{"formula": "ordered Hf0.5Zr0.5O2", "sg": "#7", "case": "F–La complex (F_O–La_Hf), polar orthorhombic phase, Hf and Zr in alternate (001) planes, charge +1, spin 1/2, on the O site with 1 Hf and 2 Zr at a mean 2.11 Å, about C1 symmetry, nucleus: Zr with 7 O at 2.01 to 2.35 Å, 2.11 Å from the atom with the most spin", "xc": "PBEsol on HSE06 geometries", "remark": "a lower, rearranged state exists", "⁹¹Zr nuclear quadrupole coupling constant (NQCC) [MHz]": -15.3, "atomic spin population (Voronoi partitioning) [electrons]": -0.007}
{"formula": "monoclinic zirconium oxide", "case": "La–Sc complex (La_Zr–Sc_Zr), charge -1, spin 1/2, about C1 symmetry, nucleus: Zr with 7 O at 2.03 to 2.35 Å, 3.84 Å from the atom with the most spin", "xc": "r2SCAN on HSE06 geometries", "remark": "this charge is never the stable one", "⁹¹Zr nuclear quadrupole coupling constant (NQCC) [MHz]": -24.5, "atomic spin population (Voronoi partitioning) [electrons]": 0.002}